Simulation summary

Compound	System	Theory	Remark	Result
neutral Sr atom interacting with a neutral Bi atom in vacuum	lowest electronic state found, spin-unrestricted	scalar-relativistic r2SCAN	-	net number of unpaired spins (2.6 Å apart) 1; net number of unpaired spins (2.8 Å apart) 1
an isolated pair of neutral Co and La atoms	lowest electronic state found, spin-unrestricted	scalar-relativistic Hartree-Fock	unlike r2SCAN's	net number of unpaired spins (0.3 Å apart) 2; net number of unpaired spins (0.4 Å apart) 2; net number of unpaired spins (0.6 Å apart) 2
neutral Mg atom interacting with a neutral Sn atom in vacuum	lowest electronic state found, spin-unrestricted	scalar-relativistic MP2	unlike r2SCAN's	net number of unpaired spins (0.9 Å apart) 0.00
neutral Ba atom interacting with a neutral Pb atom in vacuum	lowest electronic state found, spin-unrestricted	scalar-relativistic LDA	unlike r2SCAN's	net number of unpaired spins (0.7 Å apart) 4
an isolated pair of neutral Al and Ca atoms	lowest electronic state found, spin-unrestricted	scalar-relativistic LDA	unlike r2SCAN's	net number of unpaired spins (1.1 Å apart) 1
an isolated pair of neutral K and V atoms	lowest electronic state found, spin-unrestricted	scalar-relativistic r2SCAN	-	net number of unpaired spins (0.2 Å apart) 0.00; net number of unpaired spins (0.25 Å apart) 2; net number of unpaired spins (0.3 Å apart) 2; net number of unpaired spins (0.35 Å apart) 2; net number of unpaired spins (0.4 Å apart) 0.00; net number of unpaired spins (0.45 Å apart) 0.00
neutral P atom interacting with a neutral Ru atom in vacuum	lowest electronic state found, spin-unrestricted	scalar-relativistic Hartree-Fock	unlike r2SCAN's	net number of unpaired spins (1.4 Å apart) 3; net number of unpaired spins (1.5 Å apart) 3; net number of unpaired spins (1.6 Å apart) 3; net number of unpaired spins (1.8 Å apart) 5; net number of unpaired spins (2 Å apart) 5
isolated neutral Kr–Kr atom pair	lowest electronic state found, spin-unrestricted	scalar-relativistic r2SCAN	-	net number of unpaired spins (0.3 Å apart) 0.00; net number of unpaired spins (0.35 Å apart) 0.00; net number of unpaired spins (0.45 Å apart) 0.00; net number of unpaired spins (0.5 Å apart) 0.00; net number of unpaired spins (0.6 Å apart) 2; net number of unpaired spins (0.7 Å apart) 2
neutral Ni atom interacting with a neutral Ta atom in vacuum	lowest electronic state found, spin-unrestricted	scalar-relativistic Hartree-Fock	unlike r2SCAN's	net number of unpaired spins (1.3 Å apart) 1; net number of unpaired spins (1.6 Å apart) 1; net number of unpaired spins (2 Å apart) 1
an isolated pair of neutral Ne and Cd atoms	lowest electronic state found, spin-unrestricted	scalar-relativistic r2SCAN	-	net number of unpaired spins (0.5 Å apart) 2; net number of unpaired spins (0.6 Å apart) 2; net number of unpaired spins (0.7 Å apart) 2; net number of unpaired spins (0.8 Å apart) 2; net number of unpaired spins (0.9 Å apart) 2; net number of unpaired spins (1 Å apart) 2
an isolated pair of neutral S and Kr atoms	lowest electronic state found, spin-unrestricted	scalar-relativistic r2SCAN	-	net number of unpaired spins (0.5 Å apart) 4; net number of unpaired spins (0.6 Å apart) 4; net number of unpaired spins (0.7 Å apart) 4; net number of unpaired spins (0.8 Å apart) 4; net number of unpaired spins (0.9 Å apart) 0.00; net number of unpaired spins (1 Å apart) 0.00
an isolated pair of neutral Be and Ca atoms	lowest electronic state found, spin-unrestricted	scalar-relativistic PBE0	unlike r2SCAN's	net number of unpaired spins (0.125 Å apart) 2; net number of unpaired spins (0.4 Å apart) 2; net number of unpaired spins (2.6 Å apart) 0.00
neutral Kr atom interacting with a neutral Rh atom in vacuum	lowest electronic state found, spin-unrestricted	scalar-relativistic ωB97M-V	unlike r2SCAN's	net number of unpaired spins (0.35 Å apart) 3; net number of unpaired spins (2.6 Å apart) 1; net number of unpaired spins (2.8 Å apart) 1; net number of unpaired spins (3 Å apart) 1
neutral In atom interacting with a neutral Sb atom in vacuum	lowest electronic state found, spin-unrestricted	scalar-relativistic LDA	unlike r2SCAN's	net number of unpaired spins (2.2 Å apart) 0.00
neutral K atom interacting with a neutral Sb atom in vacuum	lowest electronic state found, spin-unrestricted	scalar-relativistic r2SCAN	-	net number of unpaired spins (0.3 Å apart) 0.00; net number of unpaired spins (0.35 Å apart) 2; net number of unpaired spins (0.4 Å apart) 2; net number of unpaired spins (0.45 Å apart) 2; net number of unpaired spins (0.5 Å apart) 2; net number of unpaired spins (0.6 Å apart) 4
an isolated pair of neutral H and Rh atoms	lowest electronic state found, spin-unrestricted	scalar-relativistic Hartree-Fock	unlike r2SCAN's	net number of unpaired spins (0.25 Å apart) 2
neutral Cl atom interacting with a neutral Ru atom in vacuum	lowest electronic state found, spin-unrestricted	scalar-relativistic MP2	unlike r2SCAN's	net number of unpaired spins (1.3 Å apart) 1; net number of unpaired spins (1.4 Å apart) 1
neutral P atom interacting with a neutral Cl atom in vacuum	lowest electronic state found, spin-unrestricted	scalar-relativistic ωB97M-V	unlike r2SCAN's	net number of unpaired spins (0.4 Å apart) 2; net number of unpaired spins (0.45 Å apart) 2; net number of unpaired spins (0.5 Å apart) 2; net number of unpaired spins (0.6 Å apart) 2; net number of unpaired spins (0.7 Å apart) 2
neutral O atom interacting with a neutral Pb atom in vacuum	lowest electronic state found, spin-unrestricted	scalar-relativistic CCSD(T)	unlike r2SCAN's	net number of unpaired spins (1.1 Å apart) 0.00
neutral Ar atom interacting with a neutral Ta atom in vacuum	lowest electronic state found, spin-unrestricted	scalar-relativistic Hartree-Fock	unlike r2SCAN's	net number of unpaired spins (0.4 Å apart) 3; net number of unpaired spins (0.45 Å apart) 3; net number of unpaired spins (0.5 Å apart) 3; net number of unpaired spins (0.9 Å apart) 3; net number of unpaired spins (1 Å apart) 3; net number of unpaired spins (1.1 Å apart) 5
neutral Ne atom interacting with a neutral Ga atom in vacuum	lowest electronic state found, spin-unrestricted	scalar-relativistic MP2	unlike r2SCAN's	net number of unpaired spins (0.25 Å apart) 1
neutral Cu atom interacting with a neutral Ba atom in vacuum	lowest electronic state found, spin-unrestricted	scalar-relativistic MP2	less sure, as one determinant describes the pair poorly; unlike r2SCAN's	net number of unpaired spins (1.3 Å apart) 3; net number of unpaired spins (1.4 Å apart) 3; net number of unpaired spins (1.5 Å apart) 3
neutral Ba atom interacting with a neutral Os atom in vacuum	lowest electronic state found, spin-unrestricted	scalar-relativistic r2SCAN	-	net number of unpaired spins (1 Å apart) 0.00; net number of unpaired spins (1.1 Å apart) 0.00; net number of unpaired spins (1.2 Å apart) 0.00; net number of unpaired spins (1.3 Å apart) 0.00; net number of unpaired spins (1.4 Å apart) 0.00; net number of unpaired spins (1.5 Å apart) 0.00
an isolated pair of neutral Ca and Ga atoms	lowest electronic state found, spin-unrestricted	scalar-relativistic r2SCAN	-	net number of unpaired spins (0.5 Å apart) 1; net number of unpaired spins (0.6 Å apart) 3; net number of unpaired spins (0.7 Å apart) 3; net number of unpaired spins (0.8 Å apart) 3; net number of unpaired spins (0.9 Å apart) 3; net number of unpaired spins (1 Å apart) 3